Compound  Space group  Theory  Volume [Å³/atom]
cesium gold copper selenide (Cs2AuCuSe2)  C2/m, #12  HSE  39